Computed values

Task: estimate the DFT-PBEsol result for GeO2 (germanium oxide) (space group P6422).
Answer: D_calc 3.526 g/cm^3, average nearest-neighbor distance ⟨dNN⟩ 1.736 Å, unit-cell edge length a 5.381 Å, unit-cell parameter c 5.897 Å and avg. distance from Ge to its 4 NNs 1.736 Å
Experiment gives GeO2 (phase not stated) a density of 4.25 g/cm³.

Task: estimate the DFT-PBE result for a (11-20) slab of ordered GaP0.25As0.75 (space group R3m) (film thickness 10.1 Å).
Answer: E_vac − E_CBM 4.12 eV

Task: estimate the DFT-PBEsol result for a neutral O-site vacancy (site 2 of 6) in ordered Mg0.5Zn0.5O (space group Cm) (36-atom supercell, referenced to the pure elements).
Answer: formation enthalpy 5.41 eV

Task: estimate the DFT-HSE06 result for ordered AlSe0.875S0.125 (space group Cm).
Answer: calculated widest DOS gap near the Fermi level EF 1.892 eV and calculated energy of the lowest unoccupied state relative to the highest occupied state 1.892 eV